HSE06 ΔSCF on r2SCAN+rVV10 geometries predicts that a surface Si atom (bonded to O and 2 C, and to O of the adsorbate; 1.3 Å below the adsorbate-free surface's top heavy atom) beside reacted MeCHO (turned into C3H7O (with CH3 from the slab, on Si)) on trimethylsilylated α-cristobalite SiO$_2$(101) (2.4 OSiMe3/nm², 2.4 OH/nm²) (coverage 0.61 × 10¹⁴ cm⁻²) (remark: its lab check passed, but had no case like this; one of several forms of this termination; other products may be lower) has a core-level Si 2p3/2 binding energy (from the vacuum level of the adsorbate-free surface, calibrated to one measured line) of 106.56 eV and a core-level Si 2p3/2 binding-energy shift (relative to the substrate's own line) of -1.31 eV.

PBEsol ΔSCF on r2SCAN+rVV10 geometries gives a surface Si atom (bonded to 3 Si, and to Ga of the adsorbate; 0.2 Å below the adsorbate-free surface's top heavy atom) beside reacted GaMe3 (split into C2H6Ga (on Si) and CH3 (on Si)) on bare Si(100) slab with p(2×2) dimer buckling (coverage 0.85 × 10¹⁴ cm⁻²) (remark: its lab check passed, but had no case like this; other products may be lower) a core-level Si 2p3/2 binding energy (from the vacuum level of the adsorbate-free surface, calibrated to one measured line) of 104.29 eV and a core-level Si 2p3/2 binding-energy shift (relative to the substrate's own line) of -0.05 eV.

PBEsol ΔSCF on r2SCAN+rVV10 geometries gives a surface Si atom (bonded to 3 Co and 3 Si, and to N of the adsorbate; level with the adsorbate-free surface's top heavy atom) beside intact adsorbed tBuNH2 on bare CoSi$_2$(111) slab whose topmost trilayer is Si–Co–Si (coverage 0.91 × 10¹⁴ cm⁻²) (remark: its lab check passed, but had no case like this) a core-level Si 2p3/2 binding energy (from the Fermi level, calibrated to one measured line) of 99.67 eV and a core-level Si 2p3/2 binding-energy shift (relative to the substrate's own line) of 0.09 eV.

HSE06 ΔSCF on r2SCAN+rVV10 geometries predicts that a Si atom (in Cl3Si; bonded to 3 Cl, and to N of the surface) of reacted SiCl4 (split into Cl3Si (on N and Si) and Cl (on Si)) on clean β-Si$_3$N$_4$(0001) surface (coverage 0.67 × 10¹⁴ cm⁻²) (remark: its lab check passed, but had no case like this; the surface is metastable, as it has a lower form; other products may be lower) has a core-level Si 2p3/2 binding energy (from the vacuum level of the adsorbate-free surface, calibrated to one measured line) of 109.37 eV and a core-level Si 2p3/2 binding-energy shift (relative to the substrate's own line) of 2.55 eV.

r2SCAN ΔSCF on r2SCAN+rVV10 geometries gives a surface Si atom (bonded to 4 Ni and Si, and to O of the adsorbate; 0.1 Å above the adsorbate-free surface's top heavy atom) beside reacted SOCl2 (split into OS (on Ni and Si) and 2 × Cl (on Si)) on clean NiSi(010) (Pnma setting, b the shortest axis) (coverage 0.89 × 10¹⁴ cm⁻²) (remark: its lab check passed, but had no case like this; the thin slab distorts; the surface is metastable, as it has a lower form; other products may be lower) a core-level Si 2p3/2 binding energy (from the Fermi level, calibrated to one measured line) of 99.73 eV, a core-level Si 2p3/2 binding-energy shift (relative to the substrate's own line) of 0.16 eV, an initial-state part of the Si 2p3/2 shift (relative to the substrate's own line) of 0.01 eV and a final-state (screening) part of the Si 2p3/2 shift (relative to the substrate's own line) of 0.15 eV.